Calculated properties

aluminum telluride (Al7Te10) (space group R32), biaxial ε∥ = -1%, (10-10) plane by PET-OMat-S (machine-learned potential) => E(ε) − E(0) 0.877 meV atom⁻¹, average in-plane stress (σxx + σyy)/2 (tensile > 0) -0.408 GPa